Calculations on a free-standing (001) film of 6 cation layers cut from monoclinic (P21/c) ZrO2 (with 3 H2O taken up on each face per 27 Å² cell) with r2SCAN on r2SCAN+rVV10 geometries (remark: not checked against measurements; some molecules are loosely bound and turn easily; sensitive to the arrangement of H) yield a magnitude of the difference between its faces' vacuum levels of 0.96 eV.
With HSE06 on r2SCAN+rVV10 geometries, we obtain for a t-Hf0.5Zr0.5O2 (001) slab in vacuum (P42/nmc, 6 cation layers) (indices in the a, b, c = 3.6, 3.6, 5.2 Å setting, Hf/Zr alternating plane by plane, after adsorption of 3 H2O per side per 26 Å² cell) (remark: not checked against measurements; the film left that phase as it relaxed, and what it became depends on the search; some molecules are loosely bound and turn easily; sensitive to the arrangement of H) a magnitude of the difference between its faces' vacuum levels of 0.00 eV.